Computed values

We ran GGA-PBE on Ag2Na2Cl3Br (Pmm2, #25) (+0.8% biaxial strain in the (001) plane) and found that its volume is 23.7 Å³/atom.